{"compound": "Zn3Co", "space_group": "I4/mmm", "method": "r2SCAN with spin-orbit coupling in second variation", "r2SCAN m_orb at the site with the largest local moment [μ_B]": 0.054}
{"compound": "CoFe7", "space_group": "Im-3m", "method": "r2SCAN with spin-orbit coupling in second variation", "r2SCAN m_orb at the site with the largest local moment [μ_B]": 0.041}
{"compound": "Ga2Co5Fe", "space_group": "P4/mmm", "method": "r2SCAN with spin-orbit coupling in second variation", "r2SCAN m_orb at the site with the largest local moment [μ_B]": 0.040}
{"compound": "AlCoFe6", "space_group": "P4/mmm", "method": "r2SCAN with spin-orbit coupling in second variation", "r2SCAN m_orb at the site with the largest local moment [μ_B]": 0.052}
{"compound": "AlReFe2", "space_group": "Fm-3m", "method": "r2SCAN with spin-orbit coupling in second variation", "r2SCAN m_orb at the site with the largest local moment [μ_B]": 0.096}
{"compound": "AlFe6Ge", "space_group": "P4/mmm", "method": "r2SCAN with spin-orbit coupling in second variation", "r2SCAN m_orb at the site with the largest local moment [μ_B]": 0.047}
{"compound": "NiAs-type FeSb", "method": "r2SCAN with spin-orbit coupling in second variation", "r2SCAN m_orb at the site with the largest local moment [μ_B]": 0.095}
{"compound": "CoMn3", "space_group": "Cmcm", "method": "r2SCAN with spin-orbit coupling in second variation", "r2SCAN m_orb at the site with the largest local moment [μ_B]": 0.005}